First-principles data

[r2SCAN meta-GGA] InVO4 [I41/amd, No. 141]: crystallographic density D_x = 5.20 g/cm3, signed distance to the hull of all other phases (positive above) = 61 meV/atom, cohesive energy E_c = 5.29 eV/atom [expt.: InVO4 (phase not stated): density 4.61 g/cm³ (crystalline phase)]
[r2SCAN meta-GGA] BaB2C2 [P4/mbm, No. 127]: crystallographic density D_x = 4.57 g/cm3, signed distance to the hull of all other phases (positive above) = 32 meV/atom, cohesive energy E_c = 6.23 eV/atom, electronic DOS g(E_F) = 0.04 per eV per atom